{"compound": "orthorhombic LaTiO3", "method": "r2SCAN+U", "electron effective mass m_e* along the a direction [m_e]": 1.3, "effective mass of electrons along the crystallographic c axis [m_e]": 1.4, "electron effective mass along the b axis [m_e]": 4.2}
{"compound": "La4Cu3MoO12", "space_group": "No. 11", "method": "r2SCAN", "stiffness coefficient c44 [GPa]": 50.7, "stiffness coefficient c55 [GPa]": 45.3, "stiffness coefficient c66 [GPa]": 48.0, "stiffness coefficient c15 [GPa]": -0.7, "stiffness coefficient c25 [GPa]": 0.0, "stiffness coefficient c35 [GPa]": -0.3}
{"compound": "CaInGaO4", "space_group": "No. 63", "method": "r2SCAN shifted to the HSE06 gap", "long-wavelength limit of the optical refractive index n_∞": 1.86, "electronic dielectric constant": 3.45, "589 nm refractive index": 1.90, "optical anisotropy Δn in the long-wavelength limit": 0.091, "Δn(589 nm)": 0.093, "Abbe number V_d": 23}
{"compound": "Al2SbAs", "space_group": "P-4m2", "method": "GW (G0W0@r2SCAN)", "computed smallest valence-to-conduction band separation at the same k-point [eV]": 1.62, "spectral weight of the quasiparticle peak at the VBM": 0.78, "quasi-particle pole strength at the conduction band bottom": 0.79, "computed SOC-corrected band gap [eV]": 1.45, "computed smallest direct gap including spin–orbit coupling (SOC) [eV]": 1.45}
{"compound": "K2EuSi4O10", "space_group": "No. 2", "method": "r2SCAN", "average K Bader charge [e]": 0.88, "average Eu Bader charge [e]": 1.65, "average Si Bader charge [e]": 3.33, "average O Bader charge [e]": -1.67}
{"compound": "LaAg2", "space_group": "No. 191", "method": "r2SCAN", "absorptive part of the interband relative permittivity at 3 eV": 5.5, "absorptive part of the interband relative permittivity at 5 eV": 6.5}
{"compound": "GaVF6", "space_group": "R-3", "method": "r2SCAN+U", "stiffness coefficient c11 [GPa]": 81.1, "stiffness coefficient c12 [GPa]": -19.3, "stiffness coefficient c13 [GPa]": 34.2, "stiffness coefficient c33 [GPa]": 124, "stiffness coefficient c44 [GPa]": 67.0, "stiffness coefficient c14 [GPa]": -31.3}
{"compound": "Ba2NiCuN", "space_group": "P4/mmm", "method": "r2SCAN", "absorptive part of the interband relative permittivity at 0.5 eV": 29, "absorptive part of the interband relative permittivity at 0.75 eV": 20, "absorptive part of the interband relative permittivity at 1 eV": 19, "absorptive part of the interband relative permittivity at 1.25 eV": 13, "absorptive part of the interband relative permittivity at 1.5 eV": 7.8, "absorptive part of the interband relative permittivity at 2 eV": 8.9}
{"compound": "C11H6Cl2FN", "space_group": "No. 2", "method": "r2SCAN+rVV10", "2p-projected electron count per C site in the occupied bands": 2.7, "centre of gravity of the occupied C 2p states with respect to the top of the valence band [eV]": -4.98, "1s-projected electron count per H site in the occupied bands": 0.7, "centre of gravity of the occupied H 1s states with respect to the top of the valence band [eV]": -5.87, "2p-projected electron count per N site in the occupied bands": 3.6, "centre of gravity of the occupied N 2p states with respect to the top of the valence band [eV]": -3.81}
{"compound": "Ba2HI2Cl", "space_group": "No. 115", "method": "r2SCAN+rVV10", "electron effective mass m* [m_e]": 0.53}
{"compound": "Pd5CuBi2", "space_group": "No. 51", "method": "r2SCAN", "average Bader volume of Pd [Å³]": 17.0, "average Bader volume of Cu [Å³]": 12.9, "average Bader volume of Bi [Å³]": 19.4}
{"compound": "HgBr2", "space_group": "Cmc21", "method": "r2SCAN+rVV10", "average Bader volume of Hg [Å³]": 23.1, "average Bader volume of Br [Å³]": 35.4}
{"compound": "K2AgLaBr6", "space_group": "No. 14", "method": "r2SCAN+rVV10", "m*_DOS (electrons) [m_e]": 25, "effective density of states in the conduction band at room temperature [per cm³]": 3.2e+21, "spacing of the two lowest CBs [eV]": 0.00, "hole effective mass [m_e]": 2.9, "hole DOS effective mass [m_e]": 7.8, "effective density of states at the valence band edge at room temperature [per cm³]": 5.4e+20}
{"compound": "Li2Y2Ge3", "space_group": "No. 63", "method": "r2SCAN", "cell volume per atom [Å^3/atom]": 19.1}
{"compound": "CaRh2PdGa4", "space_group": "No. 166", "method": "r2SCAN", "zz component of the Ca electric-field-gradient tensor in its principal axis system [×10²¹ V/m²]": 0.48, "EFG asymmetry (Ca)": 0.00, "unsigned quadrupole coupling constant (QCC) of Ca [MHz]": 0.473, "highest NQR transition frequency for Ca [MHz]": 0.101, "zz component of the Rh electric-field-gradient tensor in its principal axis system [×10²¹ V/m²]": -0.63, "EFG asymmetry (Rh)": 0.00}
{"compound": "Zr(BH4)4", "space_group": "No. 215", "method": "r2SCAN+rVV10", "m*_DOS (electrons) [m_e]": 3.7, "effective density of states in the conduction band at room temperature [per cm³]": 1.8e+20, "spacing of the two lowest CBs [eV]": 0.00, "hole effective mass [m_e]": 1.7, "hole DOS effective mass [m_e]": 3.4, "effective density of states at the valence band edge at room temperature [per cm³]": 1.6e+20}